With GGA-PBEsol, we obtain for ordered In0.8Ga0.2P (space group R3m, No. 160) an atomic volume of 24 Å3/atom.

Calculations on the (100) CdZn2S3 surface (space group I-4m2, No. 119) (slab thickness = 3.9 Å) with GGA-PBE yield an E_vac − E_VBM of 6.0 eV.

With GGA-PBEsol, we obtain for the (11-20) ordered Cd0.5Zn0.5Se surface (space group R3m, No. 160) (slab thickness = 4.1 Å) a surface energy per unit area of 0.3 J m-2.

Calculations on a neutral C vacancy (next to 6 Ta) in TaNbCN (space group P3m1) (32-atom cell, from the pure elements) with PET-OMAD-S (machine-learned potential) yield a formation energy E_f of 1.4 eV.